ωB97M-V/SMD//B3LYP-D4 predicts that TS2 of the aqueous ZrF₃-OZr(OH)₃ + HF + H₃O⁺ reaction (Zr–O cleavage, cluster model of ZrO₂) (3 further explicit waters, etchant at 1 mol/L, its parts already together, a path on which the metal first binds the new group; at this point: Zr-O breaks) has a Wiberg index of the scissile Zr–O bond to the leaving group of 0.08, a partial charge on the central Zr from IAO population analysis of 1.91 e and a charge of the departing O atom in the intrinsic atomic orbital basis of -0.80 e.